Calculated properties

- alpha-quartz silicon(IV) oxide [P3<sub>2</sub>21], C<sub>O</sub>-S<sub>O</sub> associate: PBE0 (remark: C_O–S_O(+3) may not be converged; the host may rearrange around C_O–S_O(+2)) (3+/2+) level relative to the valence band maximum 0.56 eV